Calculated properties

binary-encounter-Bethe (BEB) theory on G0W0 levels//ωB97X-D3(BJ) gives gaseous ZrCl4(OMe2) (name: tetrachloro(dimethyl ether)zirconium) (remark: not checked against measurements) a Maxwellian EII rate coefficient at kT_e = 2 eV of 4.4e-16 m³/s, a Maxwellian EII rate coefficient at kT_e = 3 eV of 4.4e-15 m³/s, a Maxwellian EII rate coefficient at kT_e = 5 eV of 3.2e-14 m³/s and a Maxwellian EII rate coefficient at kT_e = 10 eV of 1.8e-13 m³/s. binary-encounter-Bethe (BEB) theory on G0W0 levels//ωB97X-D3(BJ) gives gaseous SiH3(NsBu2) (name: (di-sec-butylamino)silane (DSBAS)) (remark: not checked against measurements) a Maxwellian EII rate coefficient at kT_e = 2 eV of 6.6e-16 m³/s, a Maxwellian EII rate coefficient at kT_e = 3 eV of 5.5e-15 m³/s, a Maxwellian EII rate coefficient at kT_e = 5 eV of 3.8e-14 m³/s and a Maxwellian EII rate coefficient at kT_e = 10 eV of 2.1e-13 m³/s. binary-encounter-Bethe (BEB) theory on Hartree-Fock orbitals with an ωB97M-V threshold gives gaseous Cr(CO)5(PF3) (name: pentacarbonyl(trifluorophosphine)chromium) (remark: not checked against measurements; its ionization threshold is unsure) a Maxwellian EII rate coefficient at kT_e = 2 eV of 2.9e-16 m³/s, a Maxwellian EII rate coefficient at kT_e = 3 eV of 2.1e-15 m³/s, a Maxwellian EII rate coefficient at kT_e = 5 eV of 1.5e-14 m³/s and a Maxwellian EII rate coefficient at kT_e = 10 eV of 9.3e-14 m³/s. binary-encounter-Bethe (BEB) theory on Hartree-Fock orbitals with an ωB97M-V threshold predicts that gaseous Nb(NMe2)4 (name: tetrakis(dimethylamido)niobium) (remark: not checked against measurements) has a Maxwellian EII rate coefficient at kT_e = 2 eV of 1.7e-15 m³/s, a Maxwellian EII rate coefficient at kT_e = 3 eV of 9.4e-15 m³/s, a Maxwellian EII rate coefficient at kT_e = 5 eV of 5.1e-14 m³/s and a Maxwellian EII rate coefficient at kT_e = 10 eV of 2.5e-13 m³/s. binary-encounter-Bethe (BEB) theory on G0W0 levels//ωB97X-D3(BJ) predicts that gaseous Si(NH2)(NMe2)2 (name: amidobis(dimethylamido)silicon) (remark: not checked against measurements) has a Maxwellian EII rate coefficient at kT_e = 2 eV of 1.3e-15 m³/s, a Maxwellian EII rate coefficient at kT_e = 3 eV of 7.3e-15 m³/s, a Maxwellian EII rate coefficient at kT_e = 5 eV of 3.8e-14 m³/s and a Maxwellian EII rate coefficient at kT_e = 10 eV of 1.8e-13 m³/s. binary-encounter-Bethe (BEB) theory on G0W0 levels//ωB97X-D3(BJ) gives gaseous SiBr3I (name: tribromoiodosilane) (remark: not checked against measurements) a Maxwellian EII rate coefficient at kT_e = 2 eV of 6.8e-16 m³/s, a Maxwellian EII rate coefficient at kT_e = 3 eV of 5.7e-15 m³/s, a Maxwellian EII rate coefficient at kT_e = 5 eV of 3.6e-14 m³/s and a Maxwellian EII rate coefficient at kT_e = 10 eV of 1.7e-13 m³/s. binary-encounter-Bethe (BEB) theory on G0W0 levels//ωB97X-D3(BJ) gives gaseous InCl2(OSiMe3) (name: dichloro(trimethylsiloxo)indium) (remark: not checked against measurements) a Maxwellian EII rate coefficient at kT_e = 2 eV of 4.1e-16 m³/s, a Maxwellian EII rate coefficient at kT_e = 3 eV of 4.1e-15 m³/s, a Maxwellian EII rate coefficient at kT_e = 5 eV of 3e-14 m³/s and a Maxwellian EII rate coefficient at kT_e = 10 eV of 1.7e-13 m³/s. binary-encounter-Bethe (BEB) theory on G0W0 levels//ωB97X-D3(BJ) gives gaseous Mg(OEt) (name: ethoxomagnesium) (remark: not checked against measurements) a Maxwellian EII rate coefficient at kT_e = 2 eV of 8.7e-16 m³/s, a Maxwellian EII rate coefficient at kT_e = 3 eV of 4.8e-15 m³/s, a Maxwellian EII rate coefficient at kT_e = 5 eV of 2.3e-14 m³/s and a Maxwellian EII rate coefficient at kT_e = 10 eV of 9.6e-14 m³/s.